Simulation summary

crystal  space group  case  functional  remark  result
Co5Pd3  I4/mmm  -  HLE17  -  DOS near EF (about ±0.4 eV) 0.877 states/eV per atom; spin polarization near EF -75.73 %; largest on-site spin moment 1.883 μ_B
AlGaSeSTe  Cc  -  r²SCAN  -  mean separation ⟨d⟩ between gallium and its 4 closest neighbors 2.426 Å; mean separation ⟨d⟩ between aluminum and its 4 closest neighbors 2.432 Å
Au4Ag5InSn2  P3m1  neutral Ag_In, 48-atom cell, chemical potentials of the pure elements  GGA-PBEsol  doubtful  E_f -0.25 eV
Ta3MoRh2Co2  Fmm2  -  r²SCAN  -  V/N 14.5 Å³/atom
sodium manganese orthosilicate  Pc  neutral Mn_i, 32-atom cell, chemical potentials of the pure elements  r2SCAN+rVV10  doubtful: it includes the strain energy of another functional's geometry  E_f 4.29 eV
CaPd4P2 (001)  P42/mnm  film thickness 9.2 Å  GGA-PBEsol  -  work function Φ 4.26 eV
CoSn4  P4/nbm  (100) surface, 6.2 Å film  r2SCAN+SOC  -  work function Φ 4.46 eV
Hf2Ge  I4/mcm  K_Hf, 1 out of 16  r²SCAN  -  DOS near EF (about ±0.4 eV) 0.595 states/eV per atom
Ba2TeH2  I4/mmm  -  r²SCAN  -  formation energy from the elements -1.23 eV per atom
YRuGa  P-6m2  neutral Ga_Y, 36-atom cell, chemical potentials of the pure elements  HSE  doubtful: it includes the strain energy of another functional's geometry  E_f 1.69 eV
HfTi2AlN (110)  Cmcm  film thickness 11.9 Å  r²SCAN  -  work function Φ 3.43 eV
Ca2MnI6  P-31m  -  rVV10  -  lowest optical-branch frequency at the BZ center (negative for an imaginary mode) 33.99 1/cm
SrCaAl4O8  Imm2  F_O (site 1 of 3), 1 out of 24  GGA-PBEsol  -  computed maximum bandgap in the neighbourhood of the Fermi energy 3.960 eV; computed highest occupied to lowest unoccupied eigenvalue gap 0.000 eV
VCu3O6  Cmc21  -  HSE  -  computed band-gap energy 2.49 eV
PtNi4CuAl4 (010)  Amm2  film thickness 5.7 Å  r²SCAN  -  work function Φ 4.75 eV
ZrMnGe  -  thin film exposing the (001) face, film thickness ~14 Å, plane indexed on the ordered lattice  DFT-LDA  -  DOS near EF (about ±0.2 eV) 0.894 states/eV per atom; spin polarization near EF 14.19 %; largest on-site spin moment 1.082 μ_B